First-principles data

According to r2SCAN+rVV10, FeGa2Se4 (space group P-42c) has an atomic volume of 24 Å³ per atom.
At the r2SCAN+U level, CaLaCoO4 (space group Cmmm) shows an E_f of -2.7 eV atom⁻¹.
According to r2SCAN+U, V4O5 (space group C2/m) has a theoretical Eg (direct) of 0.86 eV.
According to r2SCAN, Ta4Re2AlGe (space group P4/mmm) (spin-paired calculation) has a ρ of 15.25 g/cc, a cohesive energy of 6.84 eV atom⁻¹ and a N(EF) of 0.80 per eV per atom.
According to r2SCAN+U, with Sm³⁺ and U = 9 eV, SmBiO (space group P4/nmm) (U: 9, valence: 3) has an Eg (r2SCAN+U, 4f electrons included) of 0.00 eV.
At the r2SCAN+rVV10 level, Rb3TiCl4F2 (space group I4/mmm) shows a total magnetic moment per atom of 0.0 μ_B/atom.
At the PBE level, ScPt (space group P63/mmc) shows a ρ of 9.81 g/cc, a cohesive energy of 5.80 eV atom⁻¹ and a N(EF) of 0.73 per eV per atom.
At the r2SCAN level, Y5CoGe3 (space group P63/mcm) shows a ρ of 5.69 g/cc, an E_hull (compound itself excluded from the hull) of 137 meV per atom, a cohesive energy of 4.80 eV atom⁻¹ and a N(EF) of 0.45 per eV per atom.
According to the RPA on formation and cohesion (on PBEsol's orbitals), La2Pt2Sb (space group Cmmm) has a RPA formation energy of -1.14 eV atom⁻¹.
According to r2SCAN+rVV10, Mn2NiP (space group P4/nmm) has a ρ of 7.22 g/cc, an E_hull (compound itself excluded from the hull) of 239 meV per atom, a cohesive energy of 4.15 eV atom⁻¹ and a N(EF) of 0.50 per eV per atom.
At the r2SCAN level, Mn4Ni3CuP4 (space group P-43m) shows a total magnetic moment per atom of 1.4 μ_B/atom.
At the PBE level, LiBaAcTe3 (space group Cmcm) shows an atomic volume of 37 Å³ per atom.
At the r2SCAN+U level, FeGa2O3(PO4) (space group Cm) shows a theoretical energy band gap of 3.1 eV.
At the r2SCAN level, KIOF4 (space group Cm) shows a total magnetic moment per atom of 0.0 μ_B/atom.
At the r2SCAN+rVV10 level, the Bi2OCl2F2 (001) surface (space group C2/m) shows an ionization potential of 7.5 eV.
At the r2SCAN+U level, CuFeF6 (space group P21/c) shows an E_f of -2.1 eV atom⁻¹.
According to r2SCAN+rVV10, CoCO2Br2 (space group I-42d) has a maximum local magnetic moment of 2.46 μB, a magnetic polarization J of 0.00 T and a FM stabilisation energy against the most favourable competing order of -53 meV per magnetic atom.
According to r2SCAN+U, LiV3O4 (space group Pm-3m) has a maximum local magnetic moment of 1.96 μB, a magnetic polarization J of 0.00 T, a magnitude of the spin polarisation P at the Fermi energy of 0.0 % and a FM stabilisation energy against the most favourable competing order of -254.1 meV per magnetic atom.
At the r2SCAN level, chalcopyrite CaGeN2 shows a modulus of rigidity (G) of 55 GPa and a Young's modulus of 143 GPa.
According to r2SCAN+U, NaMn3O6 (space group C2/m) has a total magnetic moment per atom of 0.0 μ_B/atom.
According to r2SCAN, LiF (space group P63/mmc) has a ρ of 2.70 g/cc and a cohesive energy of 4.35 eV atom⁻¹. As measured, LiF (Fm-3m) has a cohesive energy of 849 kJ/mol (298 K, enthalpy of atomization at 25 C). As measured, LiF (cubic, Fm-3m) has a density of 2.635 g/cm³ (293 K).
According to r2SCAN+rVV10, RbMgI3 (space group Pnma) has an atomic volume of 37 Å³ per atom.
According to PBE, Ta2ReNi2 (space group I4/mmm) has a total magnetic moment per atom of 0.0 μ_B/atom.
According to r2SCAN+U, KMn3O4 (space group I-4) has a maximum local magnetic moment of 4.02 μB, a magnetic polarization J of 0.43 T and a FM stabilisation energy against the most favourable competing order of -69 meV per magnetic atom.